Simulation summary

PBEsol+DMFT run on CoPt2Ni2 (I4mm), Pb substituting for Pt (next to 4 Co, 4 Ni and 4 Pt), 1 in 10 finished: largest long-lived d-shell local moment in the paramagnetic state = 1.394 μ_B, highest instantaneous on-site magnetic moment of the d electrons = 1.816 μ_B
PBEsol+DMFT run on SnIn2Pd6Sb (Pmm2, orthorhombic) finished: largest long-lived d-shell local moment in the paramagnetic state = 0.017 μ_B, highest instantaneous on-site magnetic moment of the d electrons = 0.683 μ_B, quasiparticle mass renormalisation = 1.017
PBEsol+DMFT run on LiMnF4 (P21/c), (110) surface, 8.5 Å film finished: largest long-lived d-shell local moment in the paramagnetic state = 3.926 μ_B, highest instantaneous on-site magnetic moment of the d electrons = 3.976 μ_B
PBEsol+DMFT run on IrFe5(110) slab (P4/mmm, tetragonal), 7.9 Å thick finished: largest long-lived d-shell local moment in the paramagnetic state = 2.631 μ_B, highest instantaneous on-site magnetic moment of the d electrons = 2.836 μ_B
PBEsol+DMFT run on L12 Ni3Pt, Sb_Pt, sublattice concentration 1/8 finished: largest long-lived d-shell local moment in the paramagnetic state = 0.304 μ_B, highest instantaneous on-site magnetic moment of the d electrons = 1.052 μ_B
PBEsol+DMFT run on Fe9HfSc2 (R-3m, rhombohedral), neutral v_Fe (site 2 of 3), supercell of 36 atoms finished: largest long-lived d-shell local moment in the paramagnetic state = 1.068 μ_B, highest instantaneous on-site magnetic moment of the d electrons = 2.035 μ_B
PBEsol+DMFT run on Fe12Hf2P7 (P-6, hexagonal) finished: largest long-lived d-shell local moment in the paramagnetic state = 0.456 μ_B, highest instantaneous on-site magnetic moment of the d electrons = 1.806 μ_B
PBEsol+DMFT run on Bi2RuTiO8 (Amm2, orthorhombic) finished: largest long-lived d-shell local moment in the paramagnetic state = 0.483 μ_B, highest instantaneous on-site magnetic moment of the d electrons = 1.750 μ_B, quasiparticle mass renormalisation = 1.282
PBEsol+DMFT run on NiSbO2 (C2221) finished: largest long-lived d-shell local moment in the paramagnetic state = 0.921 μ_B, highest instantaneous on-site magnetic moment of the d electrons = 1.049 μ_B
PBEsol+DMFT run on VAl4O7 (Cmcm) finished: largest long-lived d-shell local moment in the paramagnetic state = 2.957 μ_B, highest instantaneous on-site magnetic moment of the d electrons = 3.010 μ_B
PBEsol+DMFT run on Ti5Co3Al2 (P4/mmm) finished: largest long-lived d-shell local moment in the paramagnetic state = 0.362 μ_B, highest instantaneous on-site magnetic moment of the d electrons = 1.661 μ_B, quasiparticle mass renormalisation = 1.450
PBEsol+DMFT run on ordered Nb2W0.5Mo2.5 (P4/mmm, tetragonal) finished: largest long-lived d-shell local moment in the paramagnetic state = 0.060 μ_B, highest instantaneous on-site magnetic moment of the d electrons = 1.753 μ_B